Calculated properties

LAK with a full core hole on r2SCAN geometries predicts that an O atom (neighbours Ga at 1.82 Å (which has 4 O), Zn at 2.02 Å (5 O), In at 2.08 Å (5 O); 2.38 Å from the defect) at an O vacancy (charge +2; the missing O was bonded to 1 In and 2 Ga; nearest metals In at 2.3 Å, Ga at 2.5 Å, Zn at 2.9 Å, Ga at 3.1 Å and Ga at 3.5 Å) in low-density a-InGaZnO4 model with ρ = 5.53 g·cm⁻³ (1 eV broadening, energy scale calibrated to ZnO's measured peak) (remark: such values missed their lab check; a learned potential made the glass) has an oxygen K-edge photoabsorption onset (defined by σ reaching 0.25 Mb) of 531.75 eV, a center of mass of the O K-edge XAS spectrum between 528 and 548 eV of 538.11 eV, an energy of the 1st of 2 peaks in the oxygen K-edge X-ray absorption spectrum of 533.8 eV and an E_peak (O K-edge XAS, 2nd of 2 peaks) of 537.2 eV. r2SCAN with a full core hole gives an O atom (neighbours In at 2.10 Å (which has 6 O), In at 2.11 Å (6 O), In at 2.17 Å (6 O), Zn at 2.34 Å (5 O)) in amorphous oxide with a metal composition of In:Ga:Zn = 4:2:3 (defect-free, quenched sample 2, 1 eV broadening, energy scale calibrated to ZnO's measured peak) (remark: such values missed their lab check; a learned potential made the glass) an oxygen K-edge photoabsorption onset (defined by σ reaching 0.25 Mb) of 531.36 eV, a center of mass of the O K-edge XAS spectrum between 528 and 548 eV of 538.27 eV, an energy of the 1st of 2 peaks in the oxygen K-edge X-ray absorption spectrum of 533.1 eV and an E_peak (O K-edge XAS, 2nd of 2 peaks) of 539.1 eV. r2SCAN with half a core hole gives an O atom (neighbours Zn at 1.98 Å (which has 4 O), Zn at 2.01 Å (3 O), Zn at 2.03 Å (4 O), In at 2.09 Å (4 O)) in amorphous oxide with a metal composition of In:Ga:Zn = 1:3:6 (defect-free, quenched sample 1, 1 eV broadening, energy scale calibrated to ZnO's measured peak) (remark: such values missed their lab check; a learned potential made the glass) an oxygen K-edge photoabsorption onset (defined by σ reaching 0.25 Mb) of 531.95 eV, a center of mass of the O K-edge XAS spectrum between 528 and 548 eV of 538.39 eV, an energy of the 1st of 2 peaks in the oxygen K-edge X-ray absorption spectrum of 537.2 eV and an E_peak (O K-edge XAS, 2nd of 2 peaks) of 542.1 eV. r2SCAN with a full core hole predicts that an O atom (of a hydroxyl; neighbours Ga at 1.96 Å (which has 4 O), In at 2.27 Å (6 O), In at 2.30 Å (6 O); H at 1.001 Å; 1.0 Å from the defect) at interstitial H (charge +1; as a hydroxyl; nearest metals Zn at 2.4 Å, In at 2.6 Å, Ga at 2.6 Å, In at 2.8 Å and In at 3.1 Å) in amorphous oxide with a metal composition of In:Ga:Zn = 5:1:3 (1 eV broadening, energy scale calibrated to ZnO's measured peak) (remark: such values missed their lab check; a learned potential made the glass) has an oxygen K-edge photoabsorption onset (defined by σ reaching 0.25 Mb) of 533.80 eV, a center of mass of the O K-edge XAS spectrum between 528 and 548 eV of 539.45 eV, an energy of the 1st of 2 peaks in the oxygen K-edge X-ray absorption spectrum of 536.0 eV and an E_peak (O K-edge XAS, 2nd of 2 peaks) of 539.6 eV.